DFT results

Compound & Symmetry & Theory & V/N [A^3/atom] \\
\hline
orthorhombic ordered TlSe$_{0.5}$S$_{0.5}$ & Fmmm, no. 69 & r2SCAN+rVV10 & 27.1 \\